Simulation summary

Within DFT-r2SCAN, indium monosulfide (InS) [Fm3̄m] (partner: SrTiO3(001), face: (1 0 0)) is found to have a work of adhesion to SrTiO3(001) by r2SCAN of 0.77 J/m² and a wetting ratio with SrTiO3(001) by r2SCAN of 1.34.

Within DFT-r2SCAN, B1 cadmium(II) oxide (partner: SrTiO3(001)) is found to have a work of adhesion to SrTiO3(001) by r2SCAN of 1.20 J/m².

Within DFT-r2SCAN, rock-salt ScAs [Fm-3m] (partner: SrTiO3(001)) is found to have a work of adhesion to SrTiO3(001) by r2SCAN of 1.21 J/m² and a wetting ratio with SrTiO3(001) by r2SCAN of 0.81.